Computed values

We ran HSE06 on an In substitutional on Zr in polar orthorhombic ZrO2 (chemical potentials referenced to the elemental phases) (remark: a hybrid suits this metal reservoir poorly; not checked against measurements) and found that its defect formation energy at mid-gap is 6.33 eV, its equilibrium charge state for a mid-gap Fermi level is -1 e, its defect formation energy at the valence band maximum (q = +1) is 7.22 eV and its defect formation energy at the valence band maximum (q = -1) is 9.10 eV.
When one H2O molecule in hydrogenated a-SiCN containing 39 atom % H (Si36N22C28H54 supercell) (one cell's permeation bottleneck, transition state, inside a 13 Si/10 C/3 N ring, center 1.92 Å from the nearest original glass atom position, tightest contact 1.95 Å from H to H) is calculated with r2SCAN+rVV10 (remark: the glass is a bond-switching model; for the intact gas, which may also react with the glass), the net molecular charge (Bader) is -0.02 e, the maximum bond length in the molecule is 0.966 Å, the largest atomic displacement u_max (glass atoms only) is 0.84 Å and the energy cost of deforming the glass is 0.22 eV.
We ran rev-vdW-DF2 on CH3_ads on molybdenum (110) and found that its shortest adsorbate-to-substrate C–Mo bond distance is 2.28 Å and its longest C-H bond length in the adsorbate is 1.13 Å.
When the reaction BCl3(g) → BCl2* + Cl* (dissociative adsorption) at two neighbouring rebonded atoms at a step's foot (bare Si and bare Si) on otherwise H-covered Si(001)-2×1 with rebonded SB steps (4.73 nm² cell) is calculated with r2SCAN+rVV10, the ΔE_ZPE of the product state, referenced to the separated reactants is 0.03 eV.
We ran CCSD(T)//ωB97X-D3(BJ) on the gas-phase dissociative electron attachment e⁻ + IrCl(PF3) → IrCl + PF3⁻ (remark: not checked against measurements) and found that its thermochemical threshold Eth(0 K) is 2.88 eV.
We ran CCSD(T)//ωB97X-D3(BJ) on the I⁻ + AlH⁺ ion-pair channel of gas-phase AlHI under electron impact (remark: not checked against measurements) and found that its thermochemical threshold Eth(0 K) is 7.46 eV.
We ran rev-vdW-DF2 on *CH2C(CH)CH2 → *CH2C(C)CH2 + *H on RuAl(100) (Al-terminated) (remark: this method missed its lab check; the barrier may be too low, as DFT didn't follow the whole path) and found that its energy barrier for the surface reaction from the adsorbed initial state is 1.30 eV.
When Ru2Si (Pnma) (off-stoichiometric, +0.2 at.% Si) is calculated with PBEsol + dilute-defect thermodynamics (remark: the same calculation in r2SCAN missed its lab check on diffusion in compounds; a lower path may exist), the Arrhenius activation energy of Da for the Ru antisite-vacancy pair at 300 °C, including defect formation and migration is 8.90 eV, the Arrhenius activation energy of Da for the Si antisite-vacancy pair at 300 °C, including defect formation and migration is 2.69 eV, the Q_eff for a-axis diffusion via divacancies at 300 °C, E_f + Em is 6.17 eV, the effective diffusion activation energy Ea at 300 °C, Ru self-interstitial mechanism, a direction, sum of formation and migration energies is 5.41 eV and the effective diffusion activation energy Ea at 300 °C, Si self-interstitial mechanism, a direction, sum of formation and migration energies is 3.42 eV.
We ran RPBE at r2SCAN's lattice on F on O's site next to a vacancy of Hf in HfSiO4 (I41/amd) (charge -3, Cs symmetry, local vibrational mode: the only one, mainly a stretch of Si-F, in a phonon gap) (remark: its lab check passed, but had no case like this) and found that its mode frequency (harmonic) is 812 cm^-1.
We ran r2SCAN+rVV10//rev-vdW-DF2 on HMe-amd adsorbed on Ni(111) (HMe-amd: N,N'-dimethylacetamidine) (remark: the same calculation in rev-vdW-DF2 missed its lab check on binding energies) and found that its harmonic Gibbs free energy of adsorption at 10 Pa and 200 °C is -0.33 eV, its harmonic Gibbs free energy of adsorption at 10 Pa and 300 °C is -0.01 eV and its harmonic Gibbs free energy of adsorption at 10 Pa and 400 °C is 0.31 eV.
We ran PBEsol + Boltzmann transport with a constant relaxation time on Cu3Au-type Pt3Zn (r2SCAN-relaxed structure) (remark: the same calculation in r2SCAN missed its lab check on Hall coefficients for a constant mean free path) and found that its initial slope dρ_H/dB of the ordinary Hall resistivity at 295 K (negative if electron-like) is 0.886 ×10⁻¹⁰ m³/C.
We ran r2SCAN-D4//ωB97X-D3(BJ) on the product complex of the gas-phase reaction Si(OCH3)3(CH2CH2CH3) + Si(OH)(OSiH3)3 → Si(OCH3)2(CH2CH2CH3)(OSi(OSiH3)3) + CH3OH (singlet; second reactant: a molecular model of a lone silanol; surface modeled: silica) (remark: not checked against measurements) and found that its enthalpy change from the free reactants at 298 K is -69.0 kJ/mol.
When initially pristine α-MoO3(010) with HF adsorbed at 5.4 nm⁻² (1.29 nm² surface cell) is calculated with r2SCAN+rVV10 (remark: a rebuilt layer, which a real surface needn't reach; from a provisional projection; the slab may be too thin), the ICOHP(F-Mo), mean for added F bonded to 1 Mo is -5.78 eV and the mean ICOBI per F–Mo bond, added F with 1 Mo neighbours is 0.74.
We ran B2GP-PLYP-D3(BJ)//ωB97X-D3(BJ) on the gas-phase dissociative ionization e⁻ + Si(OH)2(OEt) → Si(OH)2⁺ + OEt + 2 e⁻ (remark: not checked against measurements; a structure keeps a stray imaginary mode) and found that its thermochemical threshold Eth(0 K) is 11.87 eV.
We ran PBEsol on HSE06 geometries on the O–vacancy complex (O_C–V_C) in 4H-SiC (4H polytype, charge +1, spin 1/2, on the hexagonal site of C and the quasi-cubic site of C, about Cs symmetry, nucleus: Si with 4 C at 1.88 to 1.90 Å, 3.06 Å from the atom with the most spin, mean of 2 alike) and found that its net unpaired spin inside the atomic Voronoi polyhedron is 0.016 electrons.
We ran RPBE//rev-vdW-DF2 on the Co adatom on O-precovered, Si-terminated CoSi2(111) (8.1 O/nm²) (surface cell area 1.12 nm²) (remark: the same calculation in rev-vdW-DF2 missed its lab check on clean surfaces; the surface itself rearranges; the layer rearranges into a lower form than its reference; the layer has a lower arrangement that the search missed; the search may have missed a lower arrangement of the layer; may include a further rebuilding of the surface) and found that its E_f vs. bulk Co is -0.85 eV and its change in adsorbate binding energy from the clean surface (positive = weakened, negative = strengthened) is -0.47 eV.
We ran ωB97M-V//ωB97X-D3(BJ) on the gas-phase dissociative electron attachment e⁻ + InMe2(nPr) → InMe(nPr) + CH3⁻ (remark: not checked against measurements) and found that its thermochemical threshold Eth(0 K) is 2.68 eV.
When NiAl (Pm-3m) (in shear on (110) along [001], other stresses relaxed) is calculated with r2SCAN, the relative volume change at 1.4% shear strain is 0.0 %, the relative volume change at 3.5% shear strain is 0.1 %, the relative volume change at 7% shear strain is 0.4 %, the relative volume change at 10.5% shear strain is 0.9 %, the relative volume change at 14% shear strain is 1.5 % and the relative volume change at 17.5% shear strain is 2.3 %.
We ran HISS on a Si vacancy near the SiO2/Si(001) interface (model 3) (2.0 Å into Si from interface 2, 4-fold Si-coordinated site) (remark: one site in one model; one charge is only metastable; a nearby site is lower; a lower state of another sort isn't counted; the defect moves or rebonds away from this site; includes a wider rearrangement of the stack; not converged with the cell's size; the same calculation in HSE06 missed its lab check) and found that its E(+2/0) − EV, with EV of Si is -0.80 eV.
We ran B2GP-PLYP-D3(BJ)//ωB97X-D3(BJ) on the gas-phase dissociative ionization e⁻ + ZrCp(NMe2) → Zr(NMe2) + Cp⁺ + 2 e⁻ (remark: not checked against measurements; a ground state's spin is unsure) and found that its thermochemical threshold Eth(0 K) is 12.75 eV.
We ran r2SCAN on a Ga atom (bonded to 4 O; 3.60 Å from the defect) at an O vacancy holding two H (charge +2; as one H on metal and a hydroxyl; the missing O was bonded to 2 Ga and 1 Zn; nearest metals Ga at 1.7 Å, Ga at 2.1 Å, Zn at 2.2 Å, Zn at 3.3 Å and Zn at 3.5 Å) in amorphous gallium-zinc oxide (1:1 Ga:Zn) (remark: such values missed their lab check; a learned potential made the glass) and found that its C_Q(⁷¹Ga) is 12.5 MHz and its asymmetry parameter η of the electric field gradient tensor is 0.69.
When an O atom (bonded to 2 In and 2 Zn at 2.00 to 2.26 Å) in amorphous indium gallium zinc oxide with an atomic ratio of In:Ga:Zn = 1:1:2 (pristine, quenched model 4) is calculated with LAK on r2SCAN geometries (remark: such values missed their lab check; a learned potential made the glass), the ¹⁷O QCC (C_Q) is 3.93 MHz.
We ran HSE06 (relaxed in HSE06) on N occupying the oxygen site in amorphous 3:1:2 In-Ga-Zn oxide (O site originally coordinated by Ga (1.80 Å) and two In (2.07, 2.24 Å), EF at the CBM, referenced to ½N2 and ½O2) (remark: a learned potential made the glass; not checked against measurements, and a related check on crystals missed; one site in one model) and found that its formation energy in charge state +1 is 4.76 eV, its formation energy in charge state 0 is 4.62 eV and its formation energy in charge state -1 is 4.06 eV.
We ran optB88-vdW//r2SCAN+rVV10 on the reaction [C2H3O2]* + Hf(NO3)4 → NO3* + [C2H3O2]Hf(NO3)3* at a full inhibitor layer of acetic acid (bound by AcOH → C2H3O2* + ½ H2; 7.6 per nm²) on clean (0001) surface of ruthenium (1.57 nm² supercell) (remark: not checked against measurements; an inhibitor lifts off the surface, over an unknown barrier; an unconfirmed saddle) and found that its transition-state energy relative to the separated reactants is -0.34 eV.